DFT results

crystal  space group  method  energy of mixing from InN and GaN in the F-43m structure [meV/atom]
InGaN2  P-4m2  GFN1-xTB (tight binding)  -63.44